Calculated properties

| Compound | Space group | Theory | Mean Bader basin volume V_Bader of Cs [Å³] | Mean Bader basin volume V_Bader of Mg [Å³] | Mean Bader basin volume V_Bader of Ge [Å³] | Mean Bader basin volume V_Bader of Te [Å³] |
|---|---|---|---|---|---|---|
| Cs₂MgGeTe₄ | No. 121 | r2SCAN+rVV10 | 35.4 | 8.0 | 20.4 | 50.4 |